DFT results

According to DFT (r2SCAN), B3 beryllium sulfide (+1.5% (110) biaxial strain, out-of-plane dimension fixed) has a strain energy per atom of 4.668 meV per atom and an avg. in-plane stress (+ = tension) of 3.482 GPa.
At the DFT (r2SCAN) level, Ca4TeSeF4 in Cmmm (+1% isotropic strain within the (001) plane) shows a strain energy per atom of 1.220 meV per atom and an avg. in-plane stress (+ = tension) of 1.038 GPa.
According to rVV10, SnTiO3 (tin titanium oxide) in P21/m (-1.2% isotropic strain within the (010) plane) has a strain energy per atom of 1.139 meV per atom and an avg. in-plane stress (+ = tension) of -1.055 GPa.
According to PET-MAD-S 1.6+D3(BJ) (machine-learned potential), BSe (boron monoselenide) in R-3m (+0.8% isotropic strain within the (0001) plane) has a strain energy per atom of 1.553 meV per atom and an avg. in-plane stress (+ = tension) of 2.016 GPa.
At the AM05 level, ScAlN2 in Pmmn (+1.5% uniaxial strain along [100]) shows a strain energy per atom of 3.189 meV per atom and a longitudinal stress in uniaxial tension (+) or compression (−) of 6.729 GPa.
According to DFT (r2SCAN), ordered GaAs0.5Sb0.5 in Cm (uniaxially strained by +3% along [100]) has a strain energy per atom of 8.043 meV per atom and a longitudinal stress in uniaxial tension (+) or compression (−) of 3.309 GPa.
According to DFT (PBEsol), InAl6N7 (indium aluminum nitride) in R3m (uniaxially strained by -0.5% along [0001]) has a strain energy per atom of 0.335 meV per atom and a longitudinal stress in uniaxial tension (+) or compression (−) of -1.925 GPa.
According to DFT (r2SCAN), Pb2Sn2S3Se in R-3m (ε = -4.5% along [0001], all other strain components zero) has a strain energy per atom of 14.19 meV per atom and a longitudinal stress in uniaxial tension (+) or compression (−) of -3.899 GPa.
According to DFT (r2SCAN), β-strontium cyanamide in R-3m (+1.8% shear, axes [11-20] and [0001]) has a strain energy per atom of 0.077 meV per atom and a shear component of the stress tensor of 0.067 GPa.
At the DFT (PBEsol) level, HfNb2N (hafnium niobium nitride) in P4/nmm (+3% (001) biaxial strain, out-of-plane dimension fixed) shows a strain energy per atom of 35.52 meV per atom and an avg. in-plane stress (+ = tension) of 11.97 GPa.
According to hybrid DFT (HSE06), the Au-Cu compound Au3Cu in Pm-3m (ε = -4.5% along [111], all other strain components zero) has a strain energy per atom of 21.65 meV per atom and a longitudinal stress in uniaxial tension (+) or compression (−) of -10.78 GPa.
At the WC level, zinc-blende ZnTe (+3% shear, axes [001] and [110]) shows a strain energy per atom of 2.340 meV per atom and a shear component of the stress tensor of 0.834 GPa.
According to PET-OMAD-S (machine-learned potential), Ba2LaTaO6 (barium lanthanum tantalum oxide) in C2/m (-3% (001) biaxial strain, out-of-plane dimension fixed) has a strain energy per atom of 23.34 meV per atom and an avg. in-plane stress (+ = tension) of -8.259 GPa.
At the DFT (LDA) level, Cd4HgSSe4 in R3m (-0.8% biaxial strain in the (0001) plane) shows a strain energy per atom of 0.979 meV per atom and an avg. in-plane stress (+ = tension) of -0.742 GPa.
At the DFT (r2SCAN) level, SrMgS2O8 in R-3 (+3% (0001) biaxial strain, out-of-plane dimension fixed) shows a strain energy per atom of 10.32 meV per atom and an avg. in-plane stress (+ = tension) of 4.340 GPa.
According to DFT (PBEsol), pyroxene-type BiGaO3 (uniaxially strained by -2.4% along [001]) has a strain energy per atom of 1.590 meV per atom and a longitudinal stress in uniaxial tension (+) or compression (−) of -1.527 GPa.
At the SevenNet-0 (machine-learned potential) level, TaRhNi4 in F-43m (+1.5% biaxial strain in the (001) plane) shows a strain energy per atom of 3.755 meV per atom and an avg. in-plane stress (+ = tension) of 3.240 GPa.
At the PET-OMAD-S (machine-learned potential) level, SnPbGe3Si3 in Pm (+1% isotropic strain within the (001) plane) shows a strain energy per atom of 1.748 meV per atom and an avg. in-plane stress (+ = tension) of 1.129 GPa.
At the PET-OMAD-S+D3(BJ) (machine-learned potential) level, WAlO4 (tungsten aluminum oxide) in C2/m (-1% isotropic strain within the (001) plane) shows a strain energy per atom of 2.552 meV per atom and an avg. in-plane stress (+ = tension) of -4.080 GPa.
According to DFT (r2SCAN), powellite (calcium molybdate) (uniaxially strained by -1% along [001]) has a strain energy per atom of 0.450 meV per atom and a longitudinal stress in uniaxial tension (+) or compression (−) of -1.123 GPa.
At the r2SCAN+rVV10 level, GeBi2Te4 in R-3m (-1.5% uniaxial strain along [0001], other dimensions held) shows a strain energy per atom of 0.959 meV per atom and a longitudinal stress in uniaxial tension (+) or compression (−) of -0.659 GPa.
At the DFT (PBEsol) level, FrCs3Br4 (francium cesium bromide) in Cmmm (-1.5% isotropic strain within the (010) plane) shows a strain energy per atom of 2.327 meV per atom and an avg. in-plane stress (+ = tension) of -0.551 GPa.
According to DFT (r2SCAN), AlB3N4 in P-43m (uniaxially strained by +3% along [111]) has a strain energy per atom of 12.29 meV per atom and a longitudinal stress in uniaxial tension (+) or compression (−) of 18.56 GPa.
According to SG4, B1 aluminum nitride (-1% isotropic strain within the (110) plane) has a strain energy per atom of 3.720 meV per atom and an avg. in-plane stress (+ = tension) of -7.135 GPa.
At the BLYP level, rhombohedral perovskite potassium niobate (uniaxially strained by +4.5% along [11-20]) shows a strain energy per atom of 6.073 meV per atom and a longitudinal stress in uniaxial tension (+) or compression (−) of 3.826 GPa.
At the DFT (LDA) level, ordered Mg0.75Zn0.25O in P-6m2 (-0.75% isotropic strain within the (0001) plane) shows a strain energy per atom of 1.137 meV per atom and an avg. in-plane stress (+ = tension) of -2.260 GPa.
At the CHGNet 0.3.0+D3(BJ) (machine-learned potential) level, YInO3 (yttrium indium oxide) in Pnma (+3% isotropic strain within the (001) plane) shows a strain energy per atom of 13.13 meV per atom and an avg. in-plane stress (+ = tension) of 5.216 GPa.
According to PET-OMat-S (machine-learned potential), monoclinic tungsten trioxide in P21/c (uniaxially strained by -1% along [100]) (remark: doubtful) has a strain energy per atom of 0.820 meV per atom and a longitudinal stress in uniaxial tension (+) or compression (−) of -1.560 GPa.
At the MACE-MPA-0 (machine-learned potential) level, LiSc2NbO6 (lithium scandium niobium oxide) in R3 (+4.5% isotropic strain within the (0001) plane) shows a strain energy per atom of 39.78 meV per atom and an avg. in-plane stress (+ = tension) of 11.19 GPa.
According to PET-MAD-S 1.6+D3(BJ) (machine-learned potential), ScInGa2N4 (scandium indium gallium nitride) in P2/m (uniaxially strained by +2% along [001]) has a strain energy per atom of 4.074 meV per atom and a longitudinal stress in uniaxial tension (+) or compression (−) of 5.964 GPa.
At the DFT (r2SCAN) level, the Ca-Sn compound CaSn2 in P-3m1 (uniaxially strained by +1.5% along [11-20]) shows a strain energy per atom of 0.621 meV per atom and a longitudinal stress in uniaxial tension (+) or compression (−) of 0.653 GPa.
According to GFN1-xTB (tight binding), Si2CN4 in Aea2 (+1.5% shear, axes [001] and [100]) has a strain energy per atom of 0.553 meV per atom and a shear component of the stress tensor of 0.825 GPa.